compound  space group  system  method  remark  energy of H2S's fragments side by side by a learned potential, which relaxed the structures [eV]
LaNi2Ga5  Immm  (103) surface  PET-MAD, on structures that it relaxed and DFT didn't  on (103), S next to Ga and La, H to La and Ni  -1.55
MnP-type nickel monogermanide  -  (011) slab  PET-MAD, on structures that it relaxed and DFT didn't  on (011), S next to Ge and Ni, H to Ge  -1.06